When VKCl3 (space group P63/mmc) is calculated with HSE06, the theoretical bandgap energy is 4.35 eV. We ran HSE06 on magnesium iron hexahydride (space group P-3m1) and found that its theoretical bandgap energy is 3.56 eV. When ZnCdNCl (space group Pnma) is calculated with HSE06, the theoretical bandgap energy is 2.87 eV. When K3SiTe3 (space group C2/m) is calculated with r²SCAN, the theoretical bandgap energy is 2.19 eV. We ran HSE06 on NaAgO2 (space group C2/m) and found that its theoretical bandgap energy is 2.25 eV. When BeLu2SrO5 (space group I4/mcm) is calculated with r²SCAN, the theoretical bandgap energy is 5.07 eV. When BiAuPd6 (space group Fm-3m) is calculated with r²SCAN, the theoretical bandgap energy is 0.00 eV. When SnPd2Th2 (space group Immm) is calculated with r²SCAN, the theoretical bandgap energy is 0.00 eV.